First-principles data

Calculations on an O atom (bonded to 1 Ga and 2 Zn; 3.91 Å from the defect) at interstitial H (charge -1; as a hydroxyl; nearest metals Zn at 2.6 Å, Zn at 2.6 Å, In at 2.7 Å, Ga at 2.8 Å and Ga at 3.1 Å) in low-density a-InGaZnO4 model with ρ = 4.75 g·cm⁻³ with LAK on r2SCAN geometries (remark: such values missed their lab check; a learned potential made the glass; metals trap two of the electrons, and in HSE06 such forms are almost never as stable as charge +1) yield a C_Q(¹⁷O) of 4.14 MHz.
Calculations on the reaction Ru(dmbd)(CO)3 → C9H9O3Ru* + H* (by C-H scission; Ru(dmbd)(CO)3 = tricarbonyl(2,3-dimethylbutadiene)ruthenium) at a full inhibitor layer of ethanol (bound by EtOH → C2H5O* + ½ H2; 5.7 per nm²), less one molecule per cell, on pristine Ru(0001) (1.57 nm² slab cell, gas phase at 10 Pa) with transition-state theory on optB88-vdW//r2SCAN+rVV10 (remark: not checked against measurements; an unconfirmed saddle; assumes that the H is carried off; the inhibitors move aside, over an unknown barrier; with estimated vibrations) yield a log10 of the net rate per site in s⁻¹ at 150 °C, ignoring competing reactions of -14.3, a log10 of the net rate per site in s⁻¹ at 250 °C, ignoring competing reactions of -12.1 and a log10 of the net rate per site in s⁻¹ at 350 °C, ignoring competing reactions of -10.6.
With rev-vdW-DF2, we obtain for the elementary step CHCCCHCHC* + * → CCHCHC* + CHC* on Ir(211) (remark: this method missed its lab check) a barrier height from the adsorbed reactant to the transition state of 1.07 eV.
With r2SCAN on r2SCAN+rVV10 geometries, we obtain for a C atom (bonded to 2 H, C and N; one of 2 alike) of intact adsorbed SiMe3(NEt2) on dehydrated amorphous SiO2 with strained, exposed Si sites and 1.4 free OH/nm² (surface concentration Γ = 0.69 nm⁻²) (remark: one small patch, and a learned potential made the glass; the surface is metastable, as it has a lower form) a ground-state Bader charge of C of 0.30 e, a final-state partial charge on C from Bader analysis, including the charge of the core hole of -0.79 e, a ΔN_Bader of the adsorbate (core-hole state minus ground state, overestimates charge transfer) of 0.10 and an initial-state C 1s CLS range over like atoms (max − min) of 0.10 eV.
Calculations on H loss from adsorbed C2H4 to give CH2CH* and H* on the Al/Sc termination of Al3Sc(111) after preadsorption of 13.8 N atoms nm⁻² (surface cell area 1.16 nm²) with rev-vdW-DF2 (remark: this method missed its lab check on clean surfaces' barriers; the surface itself rearranges; the layer rearranges into a higher form than its reference, and a lower one may exist; the layer rearranges into a lower form than its reference; the layer has a lower arrangement that the search missed; the barrier may be too high, as the path starts above the reactants' lowest state; counts from the reactant's rearranged layer; the top may be too high, as its layer is in a higher form than the reactant's; the layer is metastable) yield a transition-state energy relative to the separately adsorbed products of 2.30 eV.
With HSE06 at r2SCAN's lattice, we obtain for interstitial hydrogen complexed with a missing oxygen atom in hafnium oxide (space group No. 29) (charge +1, at a 3-fold site of O, C1 symmetry, local vibrational mode: the 3rd highest of 3) (remark: the H fills the vacancy; may lie within the host's longitudinal optical band) a harmonic frequency ω of 809 cm^-1.
With HSE06 on r2SCAN geometries, we obtain for a Zn atom (bonded to 4 O; 3.90 Å from the defect) at an O vacancy (charge +2; the missing O was bonded to 1 In, 1 Ga and 2 Zn; nearest metals In at 2.4 Å, Zn at 2.5 Å, Zn at 2.8 Å, Ga at 3.0 Å and Ga at 3.3 Å) in amorphous 1:3:2 indium-gallium-zinc oxide (remark: such values missed their lab check; a learned potential made the glass) a ⁶⁷Zn quadrupole coupling constant (C_Q) of 23.4 MHz.
Calculations on CO on Si-terminated NiSi2(111) with rev-vdW-DF2 (remark: this method missed its lab check on binding energies) yield a harmonic Gibbs free energy of adsorption at 10 Pa and 200 °C of 0.84 eV, a harmonic Gibbs free energy of adsorption at 10 Pa and 300 °C of 1.06 eV and a harmonic Gibbs free energy of adsorption at 10 Pa and 400 °C of 1.28 eV.
Calculations on Al(CH3)F adsorbed on Al-terminated RuAl(100) with optB88-vdW//rev-vdW-DF2 (remark: the same calculation in rev-vdW-DF2 missed its lab check) yield a ΔE_form (ref. Al(s), CH4(g), HF(g), H2(g)) of -1.86 eV.
Calculations on the reaction N(CH3)2* + N2H4* → HN(CH3)2* + NH2NH* on Mo/N-terminated β-Mo2N(001) with harmonic transition-state theory on optB88-vdW//rev-vdW-DF2 (remark: the same calculation in rev-vdW-DF2 missed its lab check on barriers) yield a log10 of the reverse rate constant in s⁻¹ at 300 °C, per site at unit coverages of 7.8.
Calculations on the aqueous oxidation of the Si-H bond of Si(SiH3)(SnH3)(OH)-H (a cluster model of SiGeSn) by HO2⁻ (3 further explicit waters, etchant at 1 mol/L, multistep oxidation) with r2SCAN-D4/SMD//B3LYP-D4 (remark: this method missed its lab check; the change with temperature is unreliable) yield a log10 of the pseudo-first-order Eyring rate constant per bond in s⁻¹ at 80 °C and 1 mol/L etchant of 7.4.
Calculations on a substitutional selenium atom in diamond cubic silicon (charge +1, spin 1/2, about Td symmetry, nucleus: Si with 4 Si at 2.36 Å, 4.5 Å from the atom with the most spin, mean of 6 alike) with DD-PBE0 on HSE06 geometries (remark: the isotropic part lacks core polarization) yield an isotropic hyperfine constant a(²⁹Si) of -4.80 MHz and an anisotropic ²⁹Si hyperfine constant b (A∥ = a + 2b) of 0.07 MHz.
Calculations on an O atom (bonded to C; O-C 1.15 Å; one of 3 alike) of intact adsorbed W(CO)6 on bare (001) surface of C54-TiSi2 (surface concentration Γ = 0.64 nm⁻²) with r2SCAN+rVV10 (remark: the thin slab distorts; the surface is metastable, as it has a lower form; at best metastable, as a reacted form is lower) yield a Δz above the uppermost heavy atom of the adsorbate-free surface of 4.4 Å.
With r2SCAN+rVV10//rev-vdW-DF2, we obtain for the reaction Si2H6* → 2 SiH3* on Mo/Si-terminated tetragonal MoSi2(110) (remark: not checked against measurements; an adsorbate has partly split) a reaction energy with each species adsorbed separately of 0.10 eV.
Calculations on the ligand transfer Cl* + HCOOH → HCOO* + HCl, which hands HCOO to a top Mg atom (originally bonded to 5 Cl) on (10-14) surface of MgCl2 (1.56 nm² surface cell) with r2SCAN+rVV10 yield a ZPE correction to E_a (from the adsorbed state) of -0.12 eV, a ZPE(TS) − ZPE(separated reactants) of -0.06 eV, a ΔZPE_ads (before reaction) of 0.06 eV and a reaction ZPE change, ΔZPE_rxn (separated products minus separated reactants) of -0.10 eV.
Calculations on SiI3N(C(CH3)(NCH3))(CH3)* → SiI2N(C(CH3)(NCH3))(CH3)* + I* on the Si-terminated CoSi2(111) surface with r2SCAN+rVV10//rev-vdW-DF2 (remark: the same calculation in rev-vdW-DF2 missed its lab check; a lower, chelated state may have been missed) yield a barrier height from the adsorbed reactant to the transition state of 0.36 eV.
With LAK on r2SCAN geometries, we obtain for a Zn atom (bonded to 4 O; 3.16 Å from the defect) at an O vacancy holding one H (charge -1; as H on metal; the missing O was bonded to 1 In, 1 Ga and 1 Zn; nearest metals Ga at 1.6 Å, In at 2.2 Å, Zn at 2.9 Å, In at 3.3 Å and In at 3.5 Å) in amorphous 5:1:6 indium-gallium-zinc oxide (remark: such values missed their lab check; a learned potential made the glass; it may ionize in a larger cell; metals trap two of the electrons, and in HSE06 such forms are almost never as stable as charge +1; the sign means little, as η is near 1) a ⁶⁷Zn quadrupole coupling constant (C_Q) of 10.9 MHz.
Calculations on bulk rock-salt TaN (stress tensor σ = 0) with r2SCAN+rVV10 (remark: not checked against measurements) yield a lattice constant a of 4.387 Å.
With DD-RSH-CAM, we obtain for interstitial silicon in rutile germanium dioxide (space group No. 136) (remark: a further charge may be stable; a lower state may be missing; this method missed its lab check) an upper limit of the stable charge-state range of 4 e and a lowest value of q among the stable charge states of 0.00 e.
With transition-state theory on rev-vdW-DF2//r2SCAN+rVV10, we obtain for the reaction O-H* + BCl3 → O-BCl2* + HCl (first ligand exchange) on hydroxylated α-Al2O3(0001), with 15.3 bridging OH per nm² (1.37 nm² cell) (remark: r2SCAN+rVV10 missed its lab check on barriers; the products lie above the transition state) a log10 of the surface reaction rate constant in s⁻¹, starting from the adsorbed state, at 100 °C of 10.3, a log10 of the surface reaction rate constant in s⁻¹, starting from the adsorbed state, at 200 °C of 10.9, a log10 of the surface reaction rate constant in s⁻¹, starting from the adsorbed state, at 300 °C of 11.2 and a log10 of the surface reaction rate constant in s⁻¹, starting from the adsorbed state, at 400 °C of 11.4.
With r2SCAN+rVV10, we obtain for fluorinated monoclinic ZrO2(001), with 7.5 bridging F per nm², after adsorbing 5.6 HF per nm² (1.07 nm² cell) (remark: a rebuilt layer, which a real surface needn't reach; from a provisional projection) a mean ICOHP per F–Zr bond, added F with 1 Zr neighbours of -5.62 eV and an average F–Zr ICOBI of added F atoms coordinated to 1 Zr of 0.68.
With optB86b-vdW, we obtain for monolayer MoS2 on a polar monolayer of α-In2Se3-type Ga2S3 (2×2 on √3×√3 cells, rotated by 30°, the polar layer strained to fit, as the polar layer's dipole switches from away from MoS2 to toward it) (remark: not checked against measurements) an energy change ΔE of 0.63 meV/Å², a change in the electrostatic potential step ΔV (vacuum above minus vacuum below) of 2.709 V, a shift in VB offset, MoS2 VB top minus polar-layer VB top of -1.281 eV and a mean electrostatic potential shift Δφ at the atoms of MoS2 minus that at the atoms of the polar layer of 1.318 V.
With hybrid DFT (HSE06), we obtain for interstitial N in beta-Si3N4 (space group P63/m) (net spin 1 μB at charge 0 and 0 μB at charge -1, in a metastable form at charge -1) (remark: such values missed their lab check) a spectral width of the emission at T = 0 K (e⁻ capture, initial q = 0) of 0.67 eV and an emission FWHM at 0 K for hole capture in charge state -1 of 0.68 eV.
Calculations on the gas-phase reaction VCl3(OSiMe3) → VCl3 + OSiMe3 with ωB97M-V//PBE0-D3(BJ) (remark: not checked against measurements; unsure, as CCSD(T) disagrees) yield a BDE_298 of 370.1 kJ/mol, a ΔG_rxn at 298 K and 1 bar of 317 kJ/mol, a ΔG_rxn at 500 K and 1 bar of 278 kJ/mol and a ΔG_rxn at 700 K and 1 bar of 240 kJ/mol.
With hybrid DFT (HSE06), we obtain for a near-interface C dangling bond (three C–Si back bonds) in model 2 of polar-face 4H-SiC/SiO2 after H addition (at a depth of 0.9 Å in 4H-SiC, measured from interface 2 between its C face (000-1) and SiO2) (remark: one site in one model; shallow levels aren't counted; a lower structure may be missing) a stable charge state across the 4H-SiC band gap of 0.00 e.
Calculations on the reaction HfCp2Me2 → HfC11H13* + CH3* (HfCp2Me2 = bis(cyclopentadienyl)dimethylhafnium) on pristine Cu(111) (0.88 nm² slab cell, gas phase at 10 Pa) with transition-state theory on rev-vdW-DF2//r2SCAN+rVV10 (remark: this method missed its lab check on sticking probabilities; crowded by its periodic images; from a constrained structure, not a true saddle; the product can fall back, so it assumes a further step that takes 1 s; with estimated vibrations) yield a log10 of the net rate per site in s⁻¹ at 150 °C, ignoring competing reactions of -9.0, a log10 of the net rate per site in s⁻¹ at 250 °C, ignoring competing reactions of -10.0, a log10 of the net rate per site in s⁻¹ at 350 °C, ignoring competing reactions of -10.7 and a log10 of the net rate per site in s⁻¹ at 450 °C, ignoring competing reactions of -11.1.
Calculations on MoBr4 + Si2H6 → Mo(SiH3)Br3 + SiH3Br (silylation, gas phase) with PBE0-D3(BJ) on a saddle from the learned potential OrbMol-v2 (remark: not checked against measurements; DFT didn't confirm this saddle) yield a transition-state electronic energy relative to the separated reactants (triplet path) of 76.5 kJ/mol.
With transition-state theory on HSE06-D3(BJ)//r2SCAN+rVV10, we obtain for the reaction SiH3CH3(g) + H* → SiH2CH3* + H2(g) (exchange with a surface group; the two bonds swap partners) at a surface Ge atom next to Ge on (2×1) phase of H-capped Si(001) (2.36 nm² supercell) (remark: not checked against measurements) a base-10 logarithm of the forward reaction rate constant (s⁻¹) from the adsorbed complex at 800 °C of 3.5.
Calculations on B2(ads) on PtSi(011) (b < a < c setting) with outermost Si layer with rev-vdW-DF2 yield a minimum adsorbate–surface B–Si distance of 1.98 Å, a minimum adsorbate–surface B–Pt distance of 2.26 Å and a d_B–B of the adsorbed species of 1.62 Å.
With PBEsol on HSE06 geometries, we obtain for interstitial Fe in wurtzite GaN (space group P63mc) (charge +2, spin 2, about Cs symmetry, nucleus: Ga with 4 N at 1.89 to 2.06 Å and 1 Fe at 2.52 Å, 2.52 Å from the atom with the most spin, mean of 2 alike) a net unpaired spin inside the atomic Voronoi polyhedron of 0.005 electrons.
With rev-vdW-DF2, we obtain for c-[C(CH2)CHCHCHCH]* + O* → c-[C(CH)CHCHCHCH]* + OH* on Rh(111) a transition-state C–H bond length for the bond being broken of 1.52 Å, a length of the forming H-O bond in the transition state of 1.15 Å, a ν_imag of the transition state (magnitude, slab frozen) of 1112 cm^-1, a Bader charge on the adsorbate in the transition state (net) of -0.79 e and a ZPVE correction to the forward barrier height of -0.18 eV.
Calculations on RbTe2O6 (space group No. 227) with DFT (r2SCAN) yield a lattice parameter a of 10.403 Å.